Simulation summary

At the r²SCAN level, LaScAg2 (P4/mmm) shows a shear modulus G of 24.7 GPa, a modulus of elasticity of 66.1 GPa, a Poisson's ratio σ of 0.34, a ρ_calc of 7.12 g/cm^3, an inverse volume compressibility of 66.5 GPa and an elastic anisotropy (universal index) of 0.61.
At the r²SCAN level, La₄PdPt₂ (C2/m) shows a 5d-projected electron count per La site in the occupied bands of 2.0, a centroid of the occupied La 5d PDOS (EF = 0) of -2.20 eV, a 4f-projected electron count per La site in the occupied bands of 0.2, a centroid of the occupied La 4f PDOS (EF = 0) of -2.52 eV, a 4d-projected electron count per Pd site in the occupied bands of 9.2 and a centroid of the occupied Pd 4d PDOS (EF = 0) of -3.39 eV.
At the r²SCAN level, YPd3Sb2 (C2/m) shows a minimum palladium–antimony bond distance d_min of 2.57 Å, a minimum yttrium–palladium bond distance d_min of 3.11 Å and a minimum yttrium–antimony bond distance d_min of 3.22 Å.
At the r²SCAN level, Ga(SO₄)(OH) (C2/c) shows an electron DOS mass mde of 0.47 m_e, an effective density of states for electrons at room temperature of 8.2e+18 per cm³, a CB1–CB2 separation of 3.02 eV, a hole effective mass mh* of 2.6 m_e, a hole DOS mass mdh of 4.6 m_e and an effective density of states in the valence band at room temperature of 2.5e+20 per cm³.